{"compound": "Ag2AuCrS4", "space_group": "Pbam", "method": "DFT (r2SCAN)", "density [g/cm^3]": 6.19, "energy relative to competing phases [meV/atom]": 25, "E_coh [eV/atom]": 3.47}
{"compound": "BaMgZn12", "space_group": "Fm-3c", "method": "DFT (r2SCAN)", "density [g/cm^3]": 6.75, "energy relative to competing phases [meV/atom]": 28, "E_coh [eV/atom]": 1.71, "density of states at the Fermi level [per eV per atom]": 0.17}